Simulation summary

Formula & Space group & Case & Functional & Result \\
\hline
KMn$_2$P$_3$O$_{12}$ & R$\bar{3}$c & double counting: following, kelvin: 600, wavelength: 633 & r2SCAN+DMFT at 600 K with no U on the anions & band gap in the paramagnetic state (DMFT optics) 2.3 eV; reflectance at a wavelength of 633 nm from dynamical mean-field theory 12 %; DMFT absorption coefficient at 633 nm 0.0 per μm; photon energy at which an insulator's DMFT absorption coefficient reaches 5 μm⁻¹ 2.5 eV; fraction of incident solar energy absorbed by the 200 nm insulating layer in DMFT 18 % \\
B33 NiHf & Cmcm & double counting: fixed, kelvin: 600, wavelength: 633 & r2SCAN+DMFT at 600 K with a fixed double counting & band gap in the paramagnetic state (DMFT optics) 0.0 eV; reflectance at a wavelength of 633 nm from dynamical mean-field theory 56 %; DMFT absorption coefficient at 633 nm 66.4 per μm; DMFT optical spectral weight below 0.5 eV relative to band theory 100 %; DMFT-calculated solar-weighted absorptance of the optically smooth metal 40 %; DMFT-calculated visible light transmission (VLT) through a 10 nm metal layer 23 % \\
VTi$_3$O$_6$ & R$\bar{3}$ & double counting: fixed, kelvin: 1000, wavelength: 633 & r2SCAN+DMFT at 1000 K with a fixed double counting and with a U on the anions & band gap in the paramagnetic state (DMFT optics) 0.0 eV; reflectance at a wavelength of 633 nm from dynamical mean-field theory 34 %; DMFT absorption coefficient at 633 nm 28.5 per μm; DMFT optical spectral weight below 0.5 eV relative to band theory 75 %; DMFT-calculated solar-weighted absorptance of the optically smooth metal 64 %; DMFT-calculated visible light transmission (VLT) through a 10 nm metal layer 81 % \\